DFT results

## InAl3Te6 (P32), (01-12) surface
r2SCAN+rVV10 results
remark: may be polar
surface energy γ: 0.57 J m⁻²

## TiOs₃Si₂(101̄0) surface (No. 164)
r²SCAN results
surface energy γ: 2.60 J m⁻²